Simulation summary

At the DFT-LDA level, Na2Li2IrO4 (C2/m, No. 12) shows a computed band gap of 0.0 eV.
At the r2SCAN meta-GGA level, a Sn dopant on a Mg site (next to 2 Cu, 2 La and 8 Mg) in Mg4LaCu (P-62m, No. 189) (1 out of 24) shows a density of states within about 0.4 eV of the Fermi level of 0.536 states/eV per atom.
At the HSE06 hybrid DFT level, a (001)-oriented surface of W4AlSe8 (F-43m, No. 216) (5.1 Å thick layer) (remark: doubtful: it includes the strain energy of another functional's geometry) shows a surface energy of 0.3 J/m2.
According to DFT-LDA, neutral antisite Sn on the In sublattice in Zr2InSn (P4/mmm, No. 123) (32-atom simulation cell) has a density of states within about 0.4 eV of the Fermi level of 0.580 states/eV per atom.